Q: What does r²SCAN ΔSCF on r²SCAN+rVV10 geometries give for a surface Hf atom (bonded to 6 O, and to Br of the adsorbate; 1.8 Å below the adsorbate-free surface's top heavy atom) beside the adsorbed product of the step O-HfBr3* + H2O → O-HfBr2(OH)* + HBr (earlier: HfBr4 binds at O-H and loses Br as HBr) on hydroxyl-covered monoclinic HfO$_{2}$(-111) with OH densities of 2.3 nm⁻² (terminal) and 2.3 nm⁻² (bridging) (coverage 0.76 per nm²) (remark: its lab check passed, but had no case like this; the product may have lower forms; less sure for a transition metal in a compound)?
A: The XPS chemical shift of Hf 4f7/2 from the substrate component is 0.12 eV, the initial-state contribution to the substrate-referenced hafnium 4f7/2 binding-energy shift is 0.13 eV and the final-state component of the Hf 4f7/2 CLS (referenced to the substrate line) is -0.01 eV.